When AlMo4 in I4/m, tetragonal is calculated with DFT-r2SCAN, the theoretical density is 8.847 g/cm³, the mean distance to the closest neighbouring atom is 2.663 angstrom, the a is 6.981 angstrom, the c is 3.165 angstrom and the avg. NN distance at the Mo site (14 neighbors) is 2.896 angstrom.
We ran DFT-r2SCAN on HgAlPSe in R3m, rhombohedral and found that its theoretical density is 5.810 g/cm³, its mean distance to the closest neighbouring atom is 2.415 angstrom, its a is 4.019 angstrom, its c is 20.68 angstrom and its avg. NN distance at the Hg site (4 neighbors) is 2.635 angstrom.
When Ti2Cu5Pd in I4/mmm, tetragonal is calculated with DFT-r2SCAN, the theoretical density is 8.032 g/cm³, the mean distance to the closest neighbouring atom is 2.620 angstrom, the a is 5.241 angstrom, the c is 7.827 angstrom, the mean Pd–neighbor distance (12 nearest neighbors) is 2.670 angstrom and the mean Cu–neighbor distance (12 nearest neighbors) is 2.670 angstrom.
We ran DFT-PBEsol on Pd3Pt2AuIn6 in Immm, orthorhombic and found that its theoretical density is 12.55 g/cm³, its mean distance to the closest neighbouring atom is 2.807 angstrom, its a is 4.614 angstrom, its unit cell dimension b is 6.649 angstrom, its c is 13.76 angstrom and its mean Pt–neighbor distance (8 nearest neighbors) is 2.816 angstrom.
When BSe in R-3m, rhombohedral is calculated with r2SCAN+D3(BJ), the theoretical density is 4.608 g/cm³, the mean distance to the closest neighbouring atom is 1.885 angstrom, the a is 3.251 angstrom, the c is 21.21 angstrom and the avg. NN distance at the Se site (3 neighbors) is 2.090 angstrom.
We ran DFT-HSE06 on Cu2Ga2Se3S in C2, monoclinic and found that its theoretical density is 5.215 g/cm³, its mean distance to the closest neighbouring atom is 2.351 angstrom, its a is 12.26 angstrom, its unit cell dimension b is 5.590 angstrom, its c is 5.566 angstrom and its lattice parameter β (conventional cell) is 116.6 °.
When HfTiOS in P-3m1, trigonal is calculated with DFT-r2SCAN, the theoretical density is 8.588 g/cm³, the mean distance to the closest neighbouring atom is 2.308 angstrom, the a is 3.200 angstrom, the c is 11.97 angstrom and the avg. NN distance at the O site (6 neighbors) is 2.240 angstrom.
When SrIrCoSi2 in I-4m2, tetragonal is calculated with DFT-r2SCAN, the theoretical density is 7.609 g/cm³, the mean distance to the closest neighbouring atom is 2.509 angstrom, the a is 4.026 angstrom, the c is 10.63 angstrom and the avg. NN distance at the Sr site (16 neighbors) is 3.271 angstrom.
We ran DFT-r2SCAN on BeZn3SeS3 in Pmm2, orthorhombic and found that its theoretical density is 4.171 g/cm³, its mean distance to the closest neighbouring atom is 2.238 angstrom, its a is 3.769 angstrom, its unit cell dimension b is 7.504 angstrom, its c is 5.354 angstrom and its mean S–neighbor distance (4 nearest neighbors) is 2.298 angstrom.
When Mg2ZrO4 in Imma, orthorhombic is calculated with DFT-r2SCAN, the theoretical density is 4.087 g/cm³, the mean distance to the closest neighbouring atom is 2.038 angstrom, the a is 6.056 angstrom, the unit cell dimension b is 6.321 angstrom, the c is 8.654 angstrom and the avg. NN distance at the Zr site (6 neighbors) is 2.100 angstrom.
We ran DFT-r2SCAN on TiPt3 in I4/mmm and found that its theoretical density is 17.39 g/cm³, its mean distance to the closest neighbouring atom is 2.757 angstrom, its a is 3.900 angstrom, its c is 7.952 angstrom and its avg. NN distance at the Pt site (12 neighbors) is 2.776 angstrom.
When Hg2MnZnS2Se2 in Cm, monoclinic is calculated with DFT-HSE06 (remark: not the ground state), the theoretical density is 6.141 g/cm³, the mean distance to the closest neighbouring atom is 2.480 angstrom, the a is 15.26 angstrom, the unit cell dimension b is 4.152 angstrom, the c is 7.163 angstrom and the lattice parameter β (conventional cell) is 117.6 °.
We ran DFT-r2SCAN on Hf2AlC in R3m, rhombohedral and found that its theoretical density is 9.926 g/cm³, its mean distance to the closest neighbouring atom is 2.443 angstrom, its a is 3.254 angstrom, its c is 21.67 angstrom and its avg. NN distance at the Al site (13 neighbors) is 3.174 angstrom. When Hf2AlC (P63/mmc) is measured, the density is 9.94 g/cm³ (theoretical density from lattice parameters).
We ran DFT-HSE06 on CsGeBr3 in Pnma, orthorhombic and found that its theoretical density is 4.155 g/cm³, its mean distance to the closest neighbouring atom is 2.904 angstrom, its a is 9.919 angstrom, its unit cell dimension b is 4.302 angstrom, its c is 16.68 angstrom and its avg. NN distance at the Ge site (6 neighbors) is 2.895 angstrom.
When MoNi in Pmma, orthorhombic is calculated with DFT-PBEsol, the theoretical density is 10.11 g/cm³, the mean distance to the closest neighbouring atom is 2.573 angstrom, the a is 4.234 angstrom, the unit cell dimension b is 2.595 angstrom, the c is 4.622 angstrom and the avg. NN distance at the Ni site (12 neighbors) is 2.611 angstrom.
We ran DFT-r2SCAN on LiInZrSe3 in P2_1/m, monoclinic and found that its theoretical density is 4.914 g/cm³, its mean distance to the closest neighbouring atom is 2.676 angstrom, its a is 8.784 angstrom, its unit cell dimension b is 3.934 angstrom, its c is 9.171 angstrom and its lattice parameter β (conventional cell) is 106.4 °.
When BaCuZnIn in R3m is calculated with DFT-r2SCAN, the theoretical density is 6.027 g/cm³, the mean distance to the closest neighbouring atom is 2.810 angstrom, the a is 4.556 angstrom, the c is 17.53 angstrom and the avg. NN distance at the In site (6 neighbors) is 2.679 angstrom.
When In4Al3NP6 in R3m is calculated with DFT-r2SCAN, the theoretical density is 3.997 g/cm³, the mean distance to the closest neighbouring atom is 2.378 angstrom, the a is 3.949 angstrom, the c is 68.31 angstrom and the average distance from the In site to its first coordination shell is 2.476 angstrom.
When Ba2CdH6 in P-3m1, trigonal is calculated with DFT-r2SCAN, the theoretical density is 4.981 g/cm³, the mean distance to the closest neighbouring atom is 2.193 angstrom, the a is 5.757 angstrom, the c is 4.567 angstrom and the avg. NN distance at the Cd site (6 neighbors) is 2.029 angstrom.
When ZrTe2 in Fd-3m, cubic is calculated with DFT-r2SCAN, the theoretical density is 5.906 g/cm³, the mean distance to the closest neighbouring atom is 2.918 angstrom, the a is 11.59 angstrom and the avg. NN distance at the Zr site (6 neighbors) is 2.918 angstrom. When ZrTe2 (P-3m1) is measured, the density is 6.38 g/cm³.
When Mg2AlGaAs2O2 in Pc is calculated with DFT-r2SCAN, the theoretical density is 4.055 g/cm³, the mean distance to the closest neighbouring atom is 2.066 angstrom, the a is 5.998 angstrom, the unit cell dimension b is 7.144 angstrom, the c is 6.252 angstrom and the lattice parameter β (conventional cell) is 90.07 °.
We ran DFT-PBEsol on InAu2ZnGa in P3m1, trigonal and found that its theoretical density is 10.91 g/cm³, its mean distance to the closest neighbouring atom is 2.637 angstrom, its a is 4.303 angstrom, its c is 6.111 angstrom and its avg. NN distance at the In site (6 neighbors) is 2.839 angstrom.
When CTe2 in Pa-3, cubic is calculated with HSE06+D3, the theoretical density is 3.725 g/cm³, the mean distance to the closest neighbouring atom is 1.896 angstrom, the a is 7.810 angstrom and the average distance from the Te site to its first coordination shell is 1.896 angstrom.
We ran DFT-r2SCAN on Be2SeTe in I-42d, tetragonal and found that its theoretical density is 4.696 g/cm³, its mean distance to the closest neighbouring atom is 2.305 angstrom, its a is 5.418 angstrom, its c is 10.82 angstrom and its avg. NN distance at the Be site (4 neighbors) is 2.348 angstrom.
We ran r2SCAN+rVV10 on NbZrSnSe6 in R3 and found that its theoretical density is 5.650 g/cm³, its mean distance to the closest neighbouring atom is 2.618 angstrom, its a is 6.580 angstrom, its c is 18.26 angstrom and its avg. NN distance at the Nb site (6 neighbors) is 2.611 angstrom.
When rock-salt CsF in Fm-3m (+1.6% uniaxial strain along [001]) is calculated with DFT-r2SCAN, the theoretical density is 4.593 g/cm³, the mean distance to the closest neighbouring atom is 2.998 angstrom, the shortest F nearest-neighbour distance is 2.998 angstrom, the longest F–X distance (X = first-shell neighbor) is 3.055 angstrom and the average lateral strain is -0.304 %. As measured, unstrained CsF (Fm-3m) has a density of 4.65 g/cm³.
We ran DFT-HSE06 on ScGe2SbSe5 in Cm, monoclinic and found that its theoretical density is 5.039 g/cm³, its mean distance to the closest neighbouring atom is 2.588 angstrom, its a is 12.76 angstrom, its unit cell dimension b is 5.619 angstrom, its c is 9.132 angstrom and its lattice parameter β (conventional cell) is 134.7 °.
When NiPt3Au4 in R-3m, rhombohedral is calculated with DFT-r2SCAN, the theoretical density is 18.70 g/cm³, the mean distance to the closest neighbouring atom is 2.817 angstrom, the a is 5.634 angstrom, the c is 13.87 angstrom, the mean Pt–neighbor distance (12 nearest neighbors) is 2.822 angstrom and the mean Ni–neighbor distance (12 nearest neighbors) is 2.822 angstrom.
When InAlB2SbP3 in Pmm2, orthorhombic is calculated with DFT-r2SCAN, the theoretical density is 4.226 g/cm³, the mean distance to the closest neighbouring atom is 2.171 angstrom, the a is 3.613 angstrom, the unit cell dimension b is 7.371 angstrom, the c is 5.579 angstrom and the mean P–neighbor distance (2 nearest neighbors) is 2.063 angstrom.
We ran DFT-r2SCAN on FeTaF6 in Fm-3m, cubic (uniaxial strain ε = -2% along [001]) and found that its theoretical density is 4.496 g/cm³, its mean distance to the closest neighbouring atom is 1.957 angstrom, its shortest Ta nearest-neighbour distance is 1.952 angstrom, its longest Ta–X distance (X = first-shell neighbor) is 1.971 angstrom and its average lateral strain is 1.065 %.
We ran DFT-r2SCAN on SnGe2SiTe8 in P-4, tetragonal and found that its theoretical density is 4.921 g/cm³, its mean distance to the closest neighbouring atom is 2.577 angstrom, its a is 6.490 angstrom, its c is 10.52 angstrom and its avg. NN distance at the Te site (2 neighbors) is 2.625 angstrom.
We ran DFT-r2SCAN on TiZrC in R-3m, rhombohedral and found that its theoretical density is 5.501 g/cm³, its mean distance to the closest neighbouring atom is 2.185 angstrom, its a is 3.214 angstrom, its c is 30.58 angstrom and its avg. NN distance at the Zr site (3 neighbors) is 2.296 angstrom.